Calculated properties

The (2-1-14) face of Ta8C6N3 (P-31m, no. 162) was studied in DFT-r2SCAN, where its specific surface energy equals 1.54 J/m2. K2Nb6P3S6 (P63/mcm, no. 193) was studied in DFT-r2SCAN, where its volumetric mass density equals 4.59 g/cm3, its ΔE vs. competing phases equals 12 meV per atom, its cohesive energy of the solid equals 5.33 eV per atom and its N(E_F) equals 0.17 per eV per atom.